Computed values

- Te3Se4 (space group C2/m): LDA volume per atom 29.0 Å³ per atom
- Na2Ta2Se3S (space group P3m1), (0001) in-plane biaxial strain of +2%: LDA directional harmonic mean hole mass ⟨1/m_h*⟩⁻¹ 0.662 m₀, strain energy 7.754 meV atom⁻¹, average of the two in-plane principal stresses (tension taken as positive) 3.476 GPa